First-principles data

When a neutral Al-on-Ag antisite (next to 4 Ag and 6 Al) in YAg5Al7 (C2) (26-atom cell, from the pure elements) is calculated with DFT (r2SCAN), the formation energy E_f is 0.32 eV. When a neutral vacancy on the Ta sublattice (4-fold site) in Ga1 Si2 Ta5 (I4/mcm) (32 atoms per supercell, pure elements as reference) is calculated with SCAN+rVV10 (remark: doubtful: it includes the strain energy of another functional's geometry), the formation energy E_f is 3.82 eV. When a neutral vacancy on the Ge sublattice (site 2 of 2) in Ge1 Sb1 Sc1 Te4 (P1) (28 atoms per supercell, pure elements as reference) is calculated with DFT-PBEsol, the formation energy E_f is 0.59 eV. When a neutral vacancy on the Y sublattice (site 2 of 3) in Sb6 Y5 Zr1 (C2/m) (36 atoms per supercell, pure elements as reference) is calculated with hybrid DFT (HSE06) (remark: doubtful: it includes the strain energy of another functional's geometry), the formation energy E_f is 4.02 eV. When a neutral Ni interstitial in La4Pt3Ni (Pmm2) (32-atom cell, from the pure elements) is calculated with r²SCAN+rVV10, the formation energy E_f is 0.49 eV. We ran DFT (r2SCAN) on the neutral Ge self-interstitial in C1 Ge8 Sn1 (Cm) (30 atoms per supercell, pure elements as reference) (remark: doubtful: the reference from which the result counts may be unsound) and found that its formation energy E_f is -0.42 eV. When a neutral vacancy on the Pt sublattice (site 1 of 5) in Pt12 Sc3 Ta1 (P4/mmm) (32 atoms per supercell, pure elements as reference) is calculated with r²SCAN+D3(BJ), the formation energy E_f is 2.52 eV. When a neutral vacancy on the Se sublattice (site 1 of 3) in Hf1 Se6 Sn2 (P-3m1) (36 atoms per supercell, pure elements as reference) is calculated with DFT-PBEsol (remark: doubtful: it includes the strain energy of another functional's geometry), the formation energy E_f is 3.93 eV. We ran MACE-MPA-0 (machine-learned potential) on a neutral Mg antisite on the Pt site (next to 4 Al and 8 Pt) in Al1 Mg1 Pt6 (P4/mmm) (32 atoms per supercell, pure elements as reference) and found that its formation energy E_f is -1.09 eV. We ran PET-OMat-S (machine-learned potential) on a neutral Ti-on-Hf antisite (site 1 of 3) in Hf3Ti5Si8 (Pm) (32-atom cell, from the pure elements) and found that its formation energy E_f is 0.11 eV. We ran MACE-MPA-0+D3(BJ) (machine-learned potential) on a neutral vacancy on the Te sublattice in Se3 Te1 Zn4 (Pmm2) (32 atoms per supercell, pure elements as reference) and found that its formation energy E_f is 1.95 eV. We ran BEEF-vdW on a neutral vacancy on the Pd sublattice (site 4 of 7) in Bi1 Cu1 Pd14 (Amm2) (32 atoms per supercell, pure elements as reference) (remark: doubtful: it includes the strain energy of another functional's geometry) and found that its formation energy E_f is 0.99 eV. When a neutral Al vacancy (site 2 of 2) in Ti2TaRu6Al3 (P-3m1) (36-atom cell, from the pure elements) is calculated with hybrid DFT (HSE06) (remark: doubtful: it includes the strain energy of another functional's geometry), the formation energy E_f is 5.85 eV. When a neutral vacancy on the Os sublattice in Br2 Cl4 Cs2 Os1 (I4/mmm) (36 atoms per supercell, pure elements as reference) is calculated with mBEEF (remark: doubtful: it includes the strain energy of another functional's geometry), the formation energy E_f is 4.11 eV. When a neutral vacancy on the Ni sublattice (4-fold site) in As4 Hf1 Ni3 Pd1 Ti1 Zr1 (P1) (33 atoms per supercell, pure elements as reference) is calculated with DFT (LDA) (remark: doubtful: it includes the strain energy of another functional's geometry), the formation energy E_f is 1.26 eV. When a neutral P antisite on the Mn site in Mn1 P1 Sr1 (P4/nmm) (24 atoms per supercell, pure elements as reference) is calculated with SCAN+rVV10 (remark: doubtful: it includes the strain energy of another functional's geometry), the formation energy E_f is 1.71 eV.